GAM predicts that Hg5ZnS4TeSe (Pm) (external pressure of 2 GPa) has a volume of 28 Å³/atom.

DFT-r2SCAN gives Cd3Zn4Te7 (Cm) a calculated smallest direct gap of 1.413 eV.

PET-OMat-S (machine-learned potential) gives MoAlGe (I4mm) an energy of formation of -0.2 eV/atom.

rev-vdW-DF2 gives titanium trisulfide (P2_1/m) (remark: doubtful: the gap is so narrow that the bands may be inverted) a mean electron mass of 0.84 m_e.

DFT (LDA) predicts that CO2-III (Cmce) (at 2 GPa) has a calculated band gap of 6.3 eV.

DFT-r2SCAN predicts that ordered Hf0.5Zr0.5V2 (Cm) (same cell size and shape as ZrTaV4) has a mean distance to the nearest neighbour of 2.596 Å and a mean distance from the Hf site to its 16 nearest neighbours of 3.013 Å.

DFT-r2SCAN gives PdRu6Sn4 (P3m1) (external pressure of 6 GPa) (remark: doubtful) a volume of 16 Å³/atom.

DFT-PBEsol predicts that HfMnCoSn (F-43m) has an energy of formation of -0.3 eV/atom.

mBEEF predicts that Tl2AgSb (Amm2) (external pressure of 0.5 GPa) has a calculated band gap of 0.0 eV.

SevenNet-l3i5 (machine-learned potential) predicts that La2ZrSn2 (Immm) has a shear modulus (Hill average) of 23.20 GPa, a Young's modulus (Hill average) of 60.71 GPa, a Poisson's ratio (Hill average) of 0.308, a longitudinal speed of sound in a polycrystal of 3.588 km/s, a transverse speed of sound in a polycrystal of 1.889 km/s and an elastic Debye temperature of 200.2 K.

DFT-PBEsol gives Zr4Pt2NiPd (P1) (P1 configuration, 67% heteroatomic pairs) an energy of formation of -0.8 eV/atom.

optPBE-vdW gives Pb2ScBiO6 (R-3) (+0.75% [0001] uniaxial strain) a mean electron mass of 0.55 m_e.

DFT-HSE06 predicts that MgZr3O (Cmcm) has a density of states within about 0.2 eV of the Fermi level of 0.418 states/eV per atom.

DFT-r2SCAN predicts that Mg3PN3 (P63/mmc) (at 6 GPa) has a lattice constant a of 3.452 Å, a lattice constant c of 16.68 Å, a density of 2.815 g/cm³, a mean distance to the nearest neighbour of 1.841 Å, a shortest distance from N to its first shell of neighbours of 1.621 Å and a longest distance from N to its first shell of neighbours of 2.021 Å.

DFT-PBEsol predicts that Cs3ClBr2 (P-3m1) has an elastic constant C33 of 17.56 GPa, an elastic constant C44 of 10.00 GPa, a Poisson's ratio (Hill average) of 0.304, a longitudinal speed of sound in a polycrystal of 2.395 km/s, a transverse speed of sound in a polycrystal of 1.271 km/s and an elastic Debye temperature of 119.3 K.

DFT-PBEsol gives Ag3Cu2NiSn2 (R3m) (external pressure of 16 GPa) a calculated band gap of 0.0 eV.

rev-vdW-DF2 gives CdI2-type hafnium diselenide an energy of formation of -1.3 eV/atom.

BEEF-vdW gives Pt6Mn5Fe (C2/m) (remark: doubtful: it includes the strain energy of another functional's geometry) an energy of formation of -0.2 eV/atom.

DFT-PBEsol gives V6NiBi2 (P-62m) (same cell size and shape as Ti6NiBi2) a density of states within about 0.2 eV of the Fermi level of 1.370 states/eV per atom, a spin polarisation near the Fermi level of -4.11 %, a shear modulus (Hill average) of 21.38 GPa, a Young's modulus (Hill average) of 56.79 GPa, an elastic constant C11 of 90.65 GPa and an elastic constant C12 of 39.46 GPa.

DFT-r2SCAN gives Sr2RuCuZn6 (C2/m) a lattice constant a of 11.12 Å, a lattice constant b of 6.443 Å, a lattice constant c of 6.817 Å, a density of 5.922 g/cm³, a mean distance to the nearest neighbour of 2.558 Å and a β of the conventional cell of 122.8 °.

PBEsol+D3(BJ) gives Li2SiS3 (Cmc2_1) a calculated smallest direct gap of 3.179 eV.

DFT (LDA) predicts that KMnAs (P4/nmm) (remark: not the ground state) has a net moment of 0.6 μB/atom.

DFT-PBEsol gives BeMg4S5 (R3m) an energy of formation of -1.3 eV/atom.

EAM (force field) predicts that CoAgNi6 (P2/m) has a lowest optical phonon at the zone centre (negative if imaginary) of 65.20 cm⁻¹.

DFT-r2SCAN gives Pb2Zr3O8 (C2/m) (on the lattice of Ca2Zr3O8) (remark: doubtful) a hole mass (harmonic mean over directions) of 0.849 m_e.

HLE17 gives Ag2CdSiS3Te (Cm) (+1.6% biaxial strain in the (001) plane) a hole mass (harmonic mean over directions) of 1.019 m_e.

DFT-r2SCAN predicts that Zr3Ni4Ge4 (Immm) has a lattice constant a of 3.916 Å, a lattice constant b of 6.500 Å, a lattice constant c of 12.94 Å, a density of 8.056 g/cm³ and a mean distance to the nearest neighbour of 2.501 Å.

DFT-r2SCAN predicts that BaRh3Sn2 (P6/mmm) has a lattice constant a of 6.077 Å, a lattice constant c of 3.964 Å, a density of 8.954 g/cm³ and a mean distance to the nearest neighbour of 2.790 Å.

DFT (LDA) predicts that Sc2LiGa2 (P4/mbm) has a density of states within about 0.2 eV of the Fermi level of 0.800 states/eV per atom.

SevenNet-0 (machine-learned potential) gives Cu2Cr3NbS8 (R-3m) (remark: without LO-TO splitting) a top optical phonon of 390 cm-1.

optB88-vdW gives ordered PtSe1.75Te0.25 (P3m1) (remark: doubtful: it includes the strain energy of another functional's geometry) an energy of formation of -0.3 eV/atom.

DFT-HSE06 predicts that Ni3Ga (I4/mmm) (+0.75% [110] uniaxial strain) has a calculated band gap of 0.0 eV. Experiment gives unstrained Ni3Ga (Cu3Au type, Pm-3m) a band gap of 0 eV (a metal, no gap).